Formula	Case	Method	Remark	Result
grain-boundary Zr in fcc Cu (Σ19 symmetric tilt, (331) plane, [1-10] axis)	solute at the most compressed Cu site of the GB, 1 atom per 1.11 nm²	r²SCAN	this method missed its lab check	ΔE_seg (bulk Cu substitutional reference, negative = exothermic segregation) 0.22 eV
As at the coincidence interface of Cu(111) with bcc Ta(110)	A = 0.78 nm² per solute, coincidence lattice of 14:10 surface meshes, azimuthal rotation 10.2°, Ta strained by 3.1% and -2.7%	PBEsol	not checked against measurements; an idealized interface, with no sites tried inside the Ta	E_seg at the most favorable segregation site, relative to a substitutional site in bulk Cu (negative if bound) -0.56 eV
Na at the coincidence-site interface formed by joining Cu(111) to Ru(0001)	A = 0.72 nm² per solute, coincidence lattice of 13:12 surface meshes, azimuthal rotation 16.1°, Ru strained by -2.7% and -2.7%	r²SCAN	not checked against measurements; an idealized interface, with no sites tried inside the Ru	E_seg at the most favorable segregation site, relative to a substitutional site in bulk Cu (negative if bound) -0.26 eV
Zr at the Cu(001)/TiN(001) coincidence interface	solute coverage 1 atom per 0.83 nm², 13:9 coincidence cell, 33.7° rotation, TiN strained 1.5% and 1.5%	PBEsol	not checked against measurements; an idealized interface, with no sites tried inside the TiN	E_seg at the most favorable segregation site, relative to a substitutional site in bulk Cu (negative if bound) -1.42 eV